Simulation summary

Q: What does MS0 give for tetragonal Ag2NaCl3 (I4/mmm)?
A: The hole effective mass (harmonic mean over directions) is 0.773 m0.

Q: What does HSE give for monoclinic AuAg2Pt3Ca3Sr3 (C2) (+2.4% isotropic strain within the (100) plane)?
A: The electronic density of states near the Fermi level (within about 0.4 eV) is 0.347 states/eV per atom, the strain energy E_s is 8.347 meV per atom and the avg. in-plane stress (+ = tension) is 1.960 GPa.

Q: What does EAM (force field) give for D022 Ni3W?
A: The min. optical phonon freq. at Γ (imag. as negative) is 124.6 cm-1.

Task: estimate the SevenNet-l3i5 (machine-learned potential) result for rhombohedral ordered Sc0.2Ga0.4Al0.4N (R3m).
Answer: bulk modulus 173 GPa

Task: estimate the r2SCAN+rVV10 result for SnGeO2 (P4/nmm) (+2% uniaxial strain along [100], other dimensions held) (remark: without LO-TO splitting).
Answer: highest-frequency Γ mode without LO–TO splitting 546 cm-1

Task: estimate the rVV10 result for rhombohedral ZnSb2S (R3m).
Answer: min. optical phonon freq. at Γ (imag. as negative) 33.60 cm-1

Task: estimate the HSE result for hexagonal PtMo (P-6m2).
Answer: computed bandgap energy 0.00 eV

Q: What does GGA-PBEsol give for rhombohedral LaCaAsS (R3m) (remark: without LO-TO splitting)?
A: The highest-frequency Γ mode without LO–TO splitting is 217 cm-1.

Q: What does r²SCAN give for orthorhombic ordered Hg0.2Zn0.8Se0.6Te0.4 (Imm2)?
A: The electron effective mass m* is 0.09 m0.

Q: What does HLE17 give for monoclinic HfBaSb2O8 (C2/m) (keeping the BaHfAs2O8 lattice)?
A: The computed smallest valence-to-conduction band gap at the same k-point is 3.177 eV.

Q: What does HSE give for tetragonal MoLu2O6 (I-42m)?
A: The computed bandgap energy is 5.06 eV.

Q: What does r²SCAN give for In2AlNAs2 (I-4m2) (+1% biaxial strain in the (001) plane)?
A: The computed bandgap energy is 0.00 eV.

Task: estimate the r²SCAN result for monoclinic Rb2TeBrCl5 (Cm).
Answer: hole effective mass (harmonic mean over directions) 1.803 m0, highest Gamma-point phonon wavenumber of the calculated cell 276.6 cm-1 and ΔH_mix relative to Rb2TeBr6 (I4/m) and Rb2TeCl6 (I4/m) 3.108 meV per atom

Q: What does PET-MAD-S 1.6+D3(BJ) (machine-learned potential) give for triclinic Po3Se2S4 (P1)?
A: The V/N is 27.7 Å³ per atom.

Task: estimate the vdW-DF result for tetragonal Ga2CuLiSe4 (I-4) (-0.75% uniaxial strain parallel to [110]).
Answer: strain energy E_s 0.225 meV per atom and σ_uniaxial (tensile > 0) -0.403 GPa

Q: What does r²SCAN give for trigonal Ag2Cu3Ni (P-3m1) (+2% uniaxial strain parallel to [0001])?
A: The computed bandgap energy is 0.00 eV.